First-principles data

At the r²SCAN level, Ti<sub>6</sub>NiGe<sub>2</sub> in No. 189 shows a per-atom electron population of the occupied Ti(3d) states of 2.9, a titanium 3d band centre (filled states only, Fermi level at zero) of -1.44 eV, a per-atom electron population of the occupied Ni(3d) states of 8.7, a nickel 3d band centre (filled states only, Fermi level at zero) of -2.88 eV, a per-atom electron population of the occupied Ge(4s) states of 1.4 and a germanium 4s band centre (filled states only, Fermi level at zero) of -9.03 eV.

At the r²SCAN+U+rVV10 level, MoOCl<sub>3</sub> in No. 14 shows a per-atom electron population of the occupied Mo(4d) states of 3.8, an occupied Mo 4d band center relative to the valence band maximum of -4.01 eV, a per-atom electron population of the occupied O(2p) states of 4.3, an occupied O 2p band center relative to the valence band maximum of -3.99 eV, a per-atom electron population of the occupied Cl(3p) states of 5.3 and an occupied Cl 3p band center relative to the valence band maximum of -2.33 eV.

At the r²SCAN level, Ru<sub>2</sub>TaSi in No. 139 shows a per-atom electron population of the occupied Ru(4d) states of 7.4, a ruthenium 4d band centre (filled states only, Fermi level at zero) of -3.32 eV, a per-atom electron population of the occupied Ta(5d) states of 3.7, a tantalum 5d band centre (filled states only, Fermi level at zero) of -3.98 eV, a per-atom electron population of the occupied Si(3p) states of 2.8 and a silicon 3p band centre (filled states only, Fermi level at zero) of -5.09 eV.

At the r²SCAN level, MnU2N3 in Immm shows a per-atom electron population of the occupied Mn(3d) states of 5.4, a manganese 3d band centre (filled states only, Fermi level at zero) of -2.98 eV, a per-atom electron population of the occupied U(6d) states of 1.9, a uranium 6d band centre (filled states only, Fermi level at zero) of -3.95 eV, a per-atom electron population of the occupied U(5f) states of 2.8 and a uranium 5f band centre (filled states only, Fermi level at zero) of -1.16 eV.

At the r²SCAN+rVV10 level, Tl<sub>4</sub>InBr<sub>7</sub> in No. 12 shows a per-atom electron population of the occupied Br(4p) states of 5.4 and an occupied Br 4p band center relative to the valence band maximum of -1.57 eV.

According to r²SCAN, PdPt<sub>5</sub>Zn<sub>2</sub> in No. 55 has a per-atom electron population of the occupied Pd(4d) states of 9.3, a palladium 4d band centre (filled states only, Fermi level at zero) of -2.98 eV, a per-atom electron population of the occupied Pt(5d) states of 9.1, a platinum 5d band centre (filled states only, Fermi level at zero) of -3.28 eV, a per-atom electron population of the occupied Zn(3d) states of 10 and a zinc 3d band centre (filled states only, Fermi level at zero) of -7.15 eV.

According to r²SCAN, Ti<sub>13</sub>Ni<sub>2</sub> in No. 2 has a per-atom electron population of the occupied Ti(3d) states of 3.0, a titanium 3d band centre (filled states only, Fermi level at zero) of -1.38 eV, a per-atom electron population of the occupied Ni(3d) states of 8.8 and a nickel 3d band centre (filled states only, Fermi level at zero) of -2.69 eV.

According to r²SCAN+U, CsCrPuCl<sub>6</sub> in No. 5 has a per-atom electron population of the occupied Cs(5p) states of 6.0, an occupied Cs 5p band center relative to the valence band maximum of -8.05 eV, a per-atom electron population of the occupied Cr(3d) states of 4.6, an occupied Cr 3d band center relative to the valence band maximum of -1.82 eV, a per-atom electron population of the occupied Pu(6d) states of 1.8 and a per-atom electron population of the occupied Pu(5f) states of 5.2.

At the r²SCAN level, LaAuGaAl<sub>2</sub> in No. 44 shows a per-atom electron population of the occupied La(5d) states of 2.2, a lanthanum 5d band centre (filled states only, Fermi level at zero) of -2.29 eV, a per-atom electron population of the occupied La(4f) states of 0.2, a lanthanum 4f band centre (filled states only, Fermi level at zero) of -1.67 eV, a per-atom electron population of the occupied Au(5d) states of 9.5 and a gold 5d band centre (filled states only, Fermi level at zero) of -5.60 eV.

At the r²SCAN+rVV10 level, Y<sub>6</sub>Sn<sub>2</sub>SbTe<sub>3</sub> in No. 12 shows a per-atom electron population of the occupied Sb(5s) states of 1.5, an antimony 5s band centre (filled states only, Fermi level at zero) of -9.79 eV, a per-atom electron population of the occupied Sb(5p) states of 3.9, an antimony 5p band centre (filled states only, Fermi level at zero) of -2.84 eV, a per-atom electron population of the occupied Te(5s) states of 1.7 and a tellurium 5s band centre (filled states only, Fermi level at zero) of -12.41 eV.

At the r²SCAN level, Y<sub>2</sub>AgC in No. 166 shows a per-atom electron population of the occupied Y(4d) states of 1.9, a per-atom electron population of the occupied Ag(4d) states of 9.8, a silver 4d band centre (filled states only, Fermi level at zero) of -5.08 eV, a per-atom electron population of the occupied C(2p) states of 3.4 and a carbon 2p band centre (filled states only, Fermi level at zero) of -1.89 eV.

At the r²SCAN level, Gd<sub>2</sub>SnH<sub>2</sub> in No. 139 shows a per-atom electron population of the occupied Gd(5d) states of 2.1, a gadolinium 5d band centre (filled states only, Fermi level at zero) of -3.11 eV, a per-atom electron population of the occupied Gd(4f) states of 7.0, a gadolinium 4f band centre (filled states only, Fermi level at zero) of -5.79 eV, a per-atom electron population of the occupied Sn(5s) states of 1.3 and a tin 5s band centre (filled states only, Fermi level at zero) of -7.38 eV.